First-principles data

γ-manganese tetraphosphide; r²SCAN; r2SCAN band gap at room temperature 0.60 eV [lab value: MnP4 (monoclinic 8-layer (8L), C2/c): band gap 0.28 eV (single crystal, thermal gap, twice the resistivity activation energy, resistivity vs temperature)]
cubic aluminium arsenide; r²SCAN; r2SCAN band gap at room temperature 1.66 eV [lab value: band gap 2.16 eV (approximate)]